{"formula": "chalcopyrite BCuSe2", "sg": "I-42d, No. 122", "case": "point defect Ge_B, site fraction 1/8", "xc": "DFT-HSE06", "remark": "doubtful", "calculated largest energy gap near the Fermi level [eV]": 1.048}